Substitutional Al solute on the Ga site at a coherent (111) twin boundary in GaP (F4̄3m) (rotation-type twin, total supercell charge 0) was studied in r2SCAN (VASP) (remark: not checked against measurements; no larger than its uncertainty), where its change in the fault energy per 1% of sites (of the Ga sites, estimated for a dilute random solution) equals -0.1 mJ/m².
Within r2SCAN, substitutional Sn solute on the Ru site at a coherent (111) twin boundary in Ru (Fm3̄m) (remark: this method missed its lab check; the reference site may not be converged) is found to have a change in fault energy per 1% of sites, estimated for a dilute random solid solution of 18.8 mJ/m².
Substitutional Pt on the Cu site at the (111) extrinsic stacking fault in Cu (Fm3̄m) was studied in r2SCAN (remark: this method missed its lab check), where its change in fault energy per 1% of sites, estimated for a dilute random solid solution equals 1.1 mJ/m².
Within r2SCAN, substitutional Bi solute on the Rh site at a coherent (111) twin boundary in Rh (Fm3̄m) (remark: this method missed its lab check) is found to have a change in fault energy per 1% of sites, estimated for a dilute random solid solution of -3.1 mJ/m².
Ti_Ag at the (111) intrinsic stacking fault in Ag (Fm3̄m) was studied in r2SCAN (remark: this method missed its lab check), where its change in fault energy per 1% of sites, estimated for a dilute random solid solution equals 2.7 mJ/m².
Within r2SCAN, substitutional Mg solute on the Os site at the (0001) deformation fault (I2) in Os (P6₃/mmc) (remark: this method missed its lab check; the reference site may not be converged) is found to have a change in fault energy per 1% of sites, estimated for a dilute random solid solution of -34.9 mJ/m².
Within r2SCAN, substitutional Y solute on the Zr site at the (0001) deformation fault (I2) in Zr (P6₃/mmc) (remark: this method missed its lab check) is found to have a change in fault energy per 1% of sites, estimated for a dilute random solid solution of 3.9 mJ/m².
Within r2SCAN (VASP), Pt_Au at the (111) intrinsic stacking fault in Au (Fm3̄m) (remark: this method missed its lab check) is found to have a change in fault energy per 1% of sites, estimated for a dilute random solid solution of 3.1 mJ/m².
Within r2SCAN, substitutional Be solute on the Ir site at a coherent (111) twin boundary in Ir (Fm3̄m) (remark: this method missed its lab check) is found to have a change in fault energy per 1% of sites, estimated for a dilute random solid solution of -9.5 mJ/m².
Substitutional Te solute on the Hf site at the (0001) deformation fault (I2) in Hf (P6₃/mmc) was studied in r2SCAN (remark: this method missed its lab check), where its change in fault energy per 1% of sites, estimated for a dilute random solid solution equals -35.5 mJ/m².
Within r2SCAN (VASP), Ga on In's site at the coherent twin boundary on (111) in InP (F-43m) (a rotation twin, charge 0) (remark: not checked against measurements; no larger than its uncertainty) is found to have a change in the fault energy per 1% of sites (of the In sites, estimated for a dilute random solution) of 0.1 mJ/m².